PdNiGe in Amm2, (010) surface, 11.1 Å film by DFT-PBE -> nearest-neighbor distance averaged over all atoms 2.400 Å, slab thickness d between the centres of the outermost atoms 9.771 Å, shortest nearest-neighbor distance 2.322 Å
(010) TiGeO4 surface in Cmmm, 12.9 Å thick by DFT-PBEsol -> nearest-neighbor distance averaged over all atoms 1.864 Å, slab thickness d between the centres of the outermost atoms 12.36 Å, shortest nearest-neighbor distance 1.801 Å
(101) Pb2Pd surface in I4/mcm, 9.1 Å thick by DFT-PBE -> nearest-neighbor distance averaged over all atoms 2.881 Å, slab thickness d between the centres of the outermost atoms 7.366 Å, shortest nearest-neighbor distance 2.788 Å
(001) orthorhombic platinum monosilicide surface, 8.9 Å thick by DFT-PBEsol -> nearest-neighbor distance averaged over all atoms 2.399 Å, slab thickness d between the centres of the outermost atoms 7.891 Å, shortest nearest-neighbor distance 2.369 Å